Calculated properties

Task: estimate the LAK on r2SCAN geometries result for a Zn atom (bonded to 4 O; 3.07 Å from the defect) at interstitial H (charge +1; as a hydroxyl; nearest metals Zn at 2.4 Å, Zn at 2.6 Å, Zn at 2.8 Å, Ga at 2.9 Å and In at 3.0 Å) in amorphous phase of In-Ga-Zn-O with 1:1:2 cation stoichiometry (remark: such values missed their lab check; a learned potential made the glass; includes a lasting rearrangement of the glass).
Answer: quadrupole coupling C_Q of ⁶⁷Zn 20.2 MHz